Computed values

Crystal	Symmetry	Case	Functional	Remark	Result
SiO2 on pseudomorphic Si0.75Ge0.25(001) with the in-plane lattice constant of Si	-	Si dangling bond (backed by two Si and one Ge, a model of the Pb1 centre) near the interface, 1.0 Å into the Si0.75Ge0.25 from interface 1, total charge 0, reaction: Si-H + HF → Si-F + H2	r2SCAN+rVV10	one path at one site in one model; not checked against measurements	TS energy vs. isolated neutral passivated site + HF(g) 1.25 eV; reaction energy at infinite separation of reactants and products -0.90 eV
Ru in place of one Ta atom 1.3 Å below the Al-terminated Al3Ta(110) surface	-	-	rev-vdW-DF2	-	vertical offset of Ru above the highest atoms of the clean substrate -1.48 Å; off-site relaxation distance of ruthenium 0.22 Å; closest ruthenium–aluminum contact distance 2.48 Å; Ru Bader charge -2.26 e; largest host-lattice atomic displacement u_max 0.08 Å
a-InGaZnO4	-	96 O atoms, defect-free, melt-quenched sample 5	DFT-r2SCAN	not checked against measurements; a learned potential made the glass	initial-state ⟨ΔEB⟩ for O 1s (3 sites coordinated by 1 In, 2 Ga and 1 Zn, relative to ⟨EB⟩ of all O sites) 0.24 eV; initial-state ⟨ΔEB⟩ for O 1s (14 sites coordinated by 1 In, 1 Ga and 1 Zn, relative to ⟨EB⟩ of all O sites) -0.24 eV; initial-state ⟨ΔEB⟩ for O 1s (7 sites coordinated by 1 In, 1 Ga and 2 Zn, relative to ⟨EB⟩ of all O sites) 0.05 eV; initial-state O 1s BE shift vs. the overall O mean, averaged over the 7 atoms with 1 In and 3 Zn nearest neighbors -0.13 eV
bimolecular oxidative-addition reaction between RhCl(CO)2(g) and HI(g) producing RhHClI(CO)2(g)	-	-	r2SCAN-D4//ωB97X-D3(BJ)	the same calculation in ωB97M-V missed its lab check on transition metals' reaction enthalpies	enthalpy of reaction at 298 K -76.6 kJ mol⁻¹
F on O's site in amorphous In-Ga oxide (In:Ga = 2:1)	-	at an O site originally bonded to Ga at 1.92 Å, Ga at 1.93 Å, In at 2.12 Å, In at 2.17 Å	HSE06 (relaxed in HSE06)	a learned potential made the glass; not checked against measurements; one site in one model	energy change on filling the oxygen vacancy from ½F2 (charge 0 before and +1 after, Fermi level at the conduction band edge, negative if favourable) -4.80 eV; energy change on filling the oxygen vacancy from ½F2 (charge +2 before and +1 after, Fermi level at the conduction band edge, negative if favourable) -4.38 eV
Ga-Zn-O in the amorphous phase (Ga:Zn at. ratio 1:2)	-	O atom (bonded to 4 Zn; 2.88 Å from the defect) at an O vacancy holding one H (charge -1; as H on metal; the missing O was bonded to 4 Zn; nearest metals Zn at 1.6 Å, Zn at 1.8 Å, Zn at 1.9 Å, Zn at 2.1 Å and Zn at 2.9 Å)	DFT-r2SCAN	not checked against measurements; a learned potential made the glass; it may ionize in a larger cell; metals trap two of the electrons, and in HSE06 such forms are almost never as stable as charge +1; without the cell's charged background, about 0.2 eV higher per unit of positive charge; with the core hole its sign may differ	O 1s XPS binding energy shift (initial-state approximation) referenced to the mean of all O sites in the defect-free film 0.02 eV; initial-state O 1s core-level binding energy shift relative to the same atom in the defect-free structure 0.16 eV
clean (0001) surface of cobalt	-	reaction CoCp2 → C10H9Co* + H* (by C-H scission; CoCp2 = bis(cyclopentadienyl)cobalt) at a full inhibitor layer of aniline (bound by aniline → C6H6N* + ½ H2; 2.0 per nm²), less one molecule per cell,, A = 1.47 nm² per cell	optB88-vdW//r2SCAN+rVV10	not checked against measurements; its electronic state is in doubt	energy of the adsorbed products relative to the separated reactants -1.60 eV
pristine copper (111) substrate	-	N atom (bonded to 2 N, and to Cu of the surface) of intact adsorbed benzotriazole, coverage = 1.14/nm2	PBEsol ΔSCF on r2SCAN+rVV10 geometries	its lab check passed, but had no case like this	N 1s core-level binding energy relative to EF (calibrated against one experimental peak) 400.19 eV
beta-Ga2O3	-	Cr-on-Ga substitution, charge 0, spin 3/2, on the Ga site with 6 O at a mean 2.00 Å, about Cs symmetry, nucleus: Cr with 6 O at 1.96 to 2.04 Å, part of the defect and with the most spin	r2SCAN on HSE06 geometries	not checked against measurements; the sign means little, as η is near 1	CQ(⁵³Cr) 4.81 MHz
polar o-Hf0.5Zr0.5O2 with 6.25% of the cations replaced by Te	-	σ = 0, Hf15Zr15Te2O64 SQS (one configuration), monodomain, direction 1 = longest axis, direction 3 = +P defined from the fluorite structure	DFT-r2SCAN	not checked against measurements	d33 -0.9 pm/V; d31 -4.4 pm/V; d32 -1.7 pm/V; d15 -3.7 pm/V; d24 7.4 pm/V; clamped-film piezoelectric coefficient d33,f along c -2.64 pm/V
MgO	Fm-3m	interstitial B, charge +3	DFT-r2SCAN	-	direction-independent on-site spring constant k of boron 31.6 eV/Å²
ferroelectric Pca21-phase Hf0.5Zr0.5O2 with uncompensated V_O (1.56% of O sites)	-	(001) film, equibiaxial strain -2%, one SQS realization, cell contents Hf16Zr16O63	DFT-r2SCAN	not checked against measurements	direction-averaged clamped-strain static permittivity 22.0; static relative permittivity εr along the film normal at constant strain 23.6; average high-frequency dielectric constant ε∞ 5.07; clamped static relative permittivity along a (long axis) 19.3; constant-strain static dielectric constant, b-axis component 23.1; static k value along the polar c axis at fixed strain 23.6